Calculated properties

amorphous InZnO_x (In/Zn = 5/1), O atom (bonded to 3 In; to 4 In without the defect; 2.95 Å from the defect) at an O vacancy holding one H (charge +1; as H on metal; the missing O was bonded to 1 In and 2 Zn; nearest metals Zn at 1.8 Å, Zn at 1.9 Å, In at 2.0 Å, In at 3.2 Å and In at 3.7 Å) / LAK on r2SCAN geometries (remark: such values missed their lab check; a learned potential made the glass; the sign means little, as η is near 1) / C_Q (e²qQ/h) of ¹⁷O 3.03 MHz
Ir(111) (clean), band of the C-C stretch of CH2 bonded to C and Ir (one mode per cell) at the reacting site after the step Ru(EtCp)2 → C14H17Ru* + H* (Ru(EtCp)2 dissociates at a C-H bond of an ethyl's CH3), supercell cross-section 1.0 nm² / rev-vdW-DF2 (remark: the product may have lower forms) / mean bond length ⟨r⟩ of the stretching bonds 1.532 Å
hydrolysis of the Si–C bond of Si(OH)₃-CH₃ (a low-k organosilicate cluster model) in aqueous solution, 6 extra explicit water molecules, water only, dissociative route / PBE0-D3(BJ)/SMD//B3LYP-D4 (remark: this method missed its lab check) / activation free energy at 25 °C (largest rise from the reactants or any earlier minimum) 181.3 kJ mol⁻¹ / log10 of the reaction rate per bond in 1/s from the Eyring equation for pure water at 25 °C -19.0
Ta(110) (clean surface), surface Ta atom (bonded to H and 10 Ta, and to O of the adsorbate; 0.1 Å above the adsorbate-free surface's top heavy atom) beside reacted OH (split into O (on Ta) and H (on Ta)), surface concentration Γ = 0.81 nm⁻² / r2SCAN ΔSCF on r2SCAN+rVV10 geometries (remark: other products may be lower) / Ta 4f7/2 BE (vs. E_F, one-point calibration to experiment) 22.38 eV / XPS chemical shift of Ta 4f7/2 from the substrate component 0.81 eV / Ta 4f7/2 initial-state shift vs. the substrate line 0.88 eV / ΔBE_final(Ta 4f7/2) vs. substrate peak -0.07 eV